First-principles data

[r2SCAN + T-matrix and Boltzmann transport] 4H-carborundum, Zr substitutional on C (Zr_C), 4H polytype, quasi-cubic (k) C site, charge +2, Zr relaxed off the site, no free-carrier scattering, averaged over directions (remark: this method missed its lab check on dopants that give free carriers; the defect's scattering is probably a little low): lattice thermal conductivity at 300 K (1e17 defects/cm³) = 425 W/(m K), lattice thermal conductivity at 300 K (1e18 defects/cm³) = 397 W/(m K), lattice thermal conductivity at 300 K (1e19 defects/cm³) = 274 W/(m K), lattice thermal conductivity at 300 K (1e20 defects/cm³) = 111 W/(m K)